Computed values

| compound | case | theory | length of the new Si-Ge bond in the product [Å] |
|---|---|---|---|
| H-covered Si(001)-2×1 | reaction Si(SiH3)4(g) + H* → Si(SiH3)3* + SiH4(g) (exchange with a surface group; the two bonds swap partners) at a surface Ge atom next to Si, 2.36 nm² cell | r²SCAN+rVV10 | 2.40 |